crystal & symmetry & method & remark & effective mass of electrons [m_0] \\
\hline
MgNa4Te2BrCl & I4mm, No. 107 & PBE & - & 0.32 \\
Mo2W2TeS3Se4 & Pm, No. 6 & PBE+D3(BJ) & doubtful & 0.68 \\